With GGA-PBE, we obtain for Sr2VSi3 (Fddd) a largest spin moment on one atom of 2.590 μB.
With r²SCAN, we obtain for LiCoRe2O8 (C2/c) a net moment of 0.17 μB/atom.
Calculations on trigonal Zn2NiO3 (zinc nickel oxide) (P-3m1) with GGA-PBE yield a bulk modulus of 173 GPa.
Calculations on Ga3PAs2 (I-4m2) with r²SCAN yield a static permittivity of 12.7.
Calculations on BaSrZrPbO6 (F-43m) with r²SCAN yield a volume of 15.0 Å³/atom.
With GGA-PBEsol, we obtain for monoclinic nickel diarsenide (C2/c) (+2% uniaxial strain parallel to [001]) (remark: without LO-TO splitting) a top optical phonon of 311 cm-1.
Calculations on orthorhombic ordered Si0.5Sn0.5 (Pmma) with PET-OMAD-S (machine-learned potential) yield an elastic Debye temperature of 260.9 K.
With LDA, we obtain for C15 V2Zr (Fd-3m) a density of states within about 0.2 eV of the Fermi level of 1.698 states/eV per atom.
With PBE+U, we obtain for trigonal CrLaO6Se (P-31c) a net moment of 0.33 μB/atom.
In experiments on K2ReBr6 (Fm-3m), the formation enthalpy is -1036 kJ/mol (single crystal, 298 K). Calculations on cubic dipotassium hexabromorhenate with SevenNet-l3i5 (machine-learned potential) (remark: not the ground state) yield an energy of formation of -1.08 eV/atom.
With rSCAN, we obtain for a two-dimensional structure of MoSeTe (in-plane uniaxial ε = -0.75%, ⊥ shortest lattice translation) (remark: doubtful) an ionization energy of 5.78 eV.
With PET-OMat-S (machine-learned potential), we obtain for Ga6P5As (Pmm2) a volume of 21.3 Å³/atom.